When the (101) surface plane of Y2SiTe (I4_1/amd) is calculated with r2SCAN+rVV10, the WF is 3.86 eV.
When BeCdGe2As4 (I-4) is calculated with r2SCAN+rVV10, the bulk elastic modulus is 70 GPa.
We ran r2SCAN on AgCdGaTe3 (Cc) and found that its shear modulus is 16 GPa and its elastic modulus is 43 GPa.
When Ca2W3O8 (Cm) is calculated with r2SCAN+U, the bulk elastic modulus is 147 GPa.